{"compound": "alpha-aluminium oxide", "space_group": "R-3c", "system": "complex of an oxygen monovacancy and a calcium substitutional on aluminum, charge 0, spin 1/2, about C1 symmetry, nucleus: O with 4 Al at 1.91 to 1.97 Å, 4.22 Å from the atom with the most spin", "method": "HSE06", "¹⁷O principal hyperfine coupling constant (smallest in magnitude) [MHz]": -22.9, "intermediate-magnitude principal value of the ¹⁷O hyperfine tensor [MHz]": -23.0, "largest-magnitude principal value of the ¹⁷O hyperfine tensor [MHz]": -35.7, "core-polarisation term of the isotropic ¹⁷O HFCC [MHz]": 2.85}